Simulation summary

a-InGaZnO4 (low density, 4.75 g/cc), Zn atom (bonded to 3 O; 3.67 Å from the defect) at an O vacancy (charge +2; the missing O was bonded to 3 In; nearest metals In at 2.2 Å, In at 2.3 Å, In at 2.6 Å, Ga at 3.3 Å and Zn at 3.7 Å) | r²SCAN (remark: such values missed their lab check; a learned potential made the glass; includes a lasting rearrangement of the glass) | ⁶⁷Zn C_Q: 51.6 MHz | EFG asymmetry parameter η: 0.68